Calculated properties

Crystal  Symmetry  System  Theory  Remark  Result
SnNb  I4/mmm  uniaxial strain ∥ [001]: +0.8%  SevenNet-0 (machine-learned potential)  -  mean atomic volume 23.5 A^3/atom
ordered In0.5Al0.5As0.5Sb0.5  P4/mmm  -  DFT (PBEsol)  -  formation energy 0.01 eV/atom
BaSrTi2Sn4O12  I4mm  +1% biaxial strain in the (001) plane  DFT (PBEsol)  -  mean atomic volume 13.1 A^3/atom
ordered CrTeCl0.5I0.5  Pmm2  lattice fixed to that of Cr2Se2ClI  rev-vdW-DF2  -  mean density of states in a window of roughly ±0.2 eV centred on E_F 0.198 states/eV per atom; spin polarisation in the vicinity of the Fermi level 77.23 %; maximum atom-resolved spin moment 3.006 μ_B
ZnCu4In  F-43m  on the lattice of MgCu4In  r²SCAN-L  -  mean density of states in a window of roughly ±0.2 eV centred on E_F 0.423 states/eV per atom
ordered HgS0.75Te0.125Se0.125  Pm  -  mBJ  -  theoretical electronic band gap 0.46 eV
W2VSe4Te2  P3m1  -1% biaxial strain in the (0001) plane  rVV10  -  mean atomic volume 23.1 A^3/atom
Sn3Pb3S4Se2  P3m1  uniaxial strain ∥ [11-20]: -2%  r2SCAN meta-GGA  doubtful: the cells may differ in a second way, such as a distortion that only some of them made, so their differences needn't come from the stated change  ⟨ε_⊥⟩ 1.165 %
Al6Si5  R-3c  uniaxial strain ∥ [0001]: -1%  DFT-LDA  -  electron band mass 0.38 m_0
FeCrSr4O6  C2/m  -  DFT (PBEsol)  -  net magnetization 0.13 μ_B/atom
Mg2CdS2Te  P3m1  -  r2SCAN meta-GGA  -  volumetric mass density 4.608 g/cm³; nearest-neighbor distance averaged over all atoms 2.712 Å; unit cell dimension a 3.906 Å; cell length c 9.619 Å; mean distance d_avg of the 6 nearest atoms from the Cd site 2.857 Å
BiAuO2  C2/m  -  DFT (PBEsol)  doubtful  hole effective mass m_h* harmonically averaged over directions 1.440 m_0
CrCuSrS3  Cmcm  magnetic ordering: UUD  PBEsol+U  -  net magnetization 0.17 μ_B/atom
As3SbSTe5  R3m  -  PET-OMat-S+D3(BJ) (machine-learned potential)  -  lowest q = 0 optical phonon frequency ν_opt (minus sign if imaginary) -59.67 cm⁻¹
ordered ZrS0.5Se1.25Te0.25  P3m1  biaxially strained by +1.5% in the (0001) plane  rev-vdW-DF2  -  strain energy per atom 3.661 meV per atom; mean in-plane normal stress in the tension-positive convention 1.657 GPa
Sn3Zn3TaZr2Mg3  P-1  P-1 chemical order, 44% hetero-pairs  DFT (PBEsol)  -  mean density of states in a window of roughly ±0.4 eV centred on E_F 0.450 states/eV per atom; energy measured from that of the P-1 ordering with an unlike-pair fraction of 67% -3.338 meV per atom